Calculated properties

r2SCAN+rVV10 gives a ferroelectric Pca2_1 HfO2(001) film sandwiched between W(110) electrodes under short-circuit conditions (8 cation planes thick, bcc W strained to fit the film, abrupt single-domain model, polarization counted from cubic fluorite, with 1/2 N added for each outermost cation at its top interface, polarized away from the top interface) (remark: not checked against measurements) a Δ(E_CBM − E_F) at the top interface relative to the stoichiometric termination of 0.09 eV.
RPBE on r2SCAN+rVV10 geometries gives an MFM capacitor at V = 0 (film: Pca21 ZrO2 (001), both electrodes: TiN (111) with Ti termination) (8 cation planes thick, rock-salt TiN strained to fit the film, abrupt single-domain model, polarization counted from cubic fluorite, with 1/2 O added and 1/2 H added for each outermost cation at its top interface, polarized away from the top interface) (remark: not checked against measurements; a band edge is near the Fermi level in r2SCAN+rVV10, so carriers may spill into the film; electrons in the film probably pin an interface's barrier; a band edge is near the Fermi level in r2SCAN+rVV10, so carriers may spill into the film in the reference capacitor; electrons in the film probably pin an interface's barrier in the reference capacitor) a Δ(E_CBM − E_F) at the top interface relative to the stoichiometric termination of -0.01 eV.
PBEsol on r2SCAN+rVV10 geometries predicts that the short-circuited CoSi2/o-Hf0.5Zr0.5O2/CoSi2 heterostructure (polar Pca2_1 phase, Si-terminated electrodes, all layers (001)-oriented) (8 cation planes thick, ordered alloy, fluorite-type CoSi2 strained to fit the film, abrupt single-domain model, polarization counted from cubic fluorite, with 1/2 O added for each outermost cation at its top interface, polarized toward the top interface) (remark: not checked against measurements; the electrode is strained by up to 5.1%) has a Δ(E_CBM − E_F) at the top interface relative to the stoichiometric termination of -0.40 eV.
RPBE on r2SCAN+rVV10 geometries gives a ferroelectric Pca2_1 Hf0.5Zr0.5O2(001) film sandwiched between Mo(110) electrodes under short-circuit conditions (8 cation planes thick, ordered alloy, bcc Mo strained to fit the film, abrupt single-domain model, polarization counted from cubic fluorite, with W in place of all the outermost cations and 1 O added for each outermost cation at its top interface, polarized toward the top interface) (remark: not checked against measurements) a Δ(E_CBM − E_F) at the top interface relative to the stoichiometric termination of 0.04 eV.
RPBE on r2SCAN+rVV10 geometries predicts that an MFM capacitor at V = 0 (film: Pca21 Hf0.5Zr0.5O2 (001), both electrodes: TaN (111) with Ta termination) (thickness 8 cation planes, ordered alloy, NaCl-type TaN strained to the film, abrupt single-domain model, cubic fluorite as the polarization reference, top interface with 1/2 additional H per outermost cation, polarization up (toward the top)) (remark: not checked against measurements; an electrode reconstructed; an electrode reconstructed in the reference capacitor) has a Δ(E_CBM − E_F) at the top interface relative to the stoichiometric termination of -0.79 eV.
PBEsol on r2SCAN+rVV10 geometries gives an MFM capacitor at V = 0 (film: Pca21 Hf0.5Zr0.5O2 (001), both electrodes: TiN (111) with Ti termination) (8 cation planes thick, ordered alloy, rock-salt TiN strained to fit the film, abrupt single-domain model, polarization counted from cubic fluorite, with Sc in place of all the outermost cations and 1/2 O removed for each outermost cation at its top interface, polarized away from the top interface) (remark: not checked against measurements; the film became distorted at an interface; the reference film became distorted at an interface) a Δ(E_CBM − E_F) at the top interface relative to the stoichiometric termination of 0.98 eV.
RPBE on r2SCAN+rVV10 geometries gives a shorted capacitor of polar (Pca21) HfO2 (001) between Mo(110) electrodes (8 cation planes thick, bcc Mo strained to fit the film, abrupt single-domain model, polarization counted from cubic fluorite, with 1 O removed for each outermost cation at its top interface, polarized toward the top interface) (remark: not checked against measurements) a Δ(E_CBM − E_F) at the top interface relative to the stoichiometric termination of -1.62 eV.
r2SCAN+rVV10 predicts that a short-circuited Pt(111)/wurtzite AlN(0001)/Pt(111) capacitor (8 cation planes thick, fcc Pt strained to fit the film, single domain, with 1/3 O added for each outermost cation at its top interface, polarized toward the top interface) (remark: not checked against measurements; an electrode reconstructed; an interface reacted; an electrode reconstructed in the reference capacitor) has a Δ(E_CBM − E_F) at the top interface relative to the stoichiometric termination of -1.33 eV.
TASK on r2SCAN+rVV10 geometries predicts that the Ir(111)/Pca2_1-Hf0.5Zr0.5O2(111)/Ir(111) junction in short circuit (6 cation planes thick, ordered alloy, fcc Ir strained to fit the film, abrupt single-domain model, polarization counted from cubic fluorite, with 1/2 N added for each outermost cation at its top interface, polarized toward the top interface) (remark: not checked against measurements) has a Δ(E_CBM − E_F) at the top interface relative to the stoichiometric termination of 0.03 eV.